Crystal, Space group, System, Functional, Harmonic isotopic shift Δν relative to ¹²C on ¹³C labeling of the defect's C atom [cm⁻¹], ²⁸Si→³⁰Si isotope shift of the harmonic frequency for one Si atom 1.87 Å from the defect's C [cm⁻¹]
diamond cubic elemental silicon, Fd-3m, "C_Si-V_Si, charge -1, Cs symmetry, local vibrational mode: the 2nd highest of 2", r²SCAN, -24.5, -3.0